Simulation summary

CdGa2GeN4 (Pmn21) / r²SCANh / magnetic moment: 0.00 μB/atom
Al3Li3Se4S2 (Pna21) / r²SCANh / calculated minimum direct band gap: 4.66 eV / density: 3.03 g cm⁻³ / decomposition energy (negative if stable): 5 meV/atom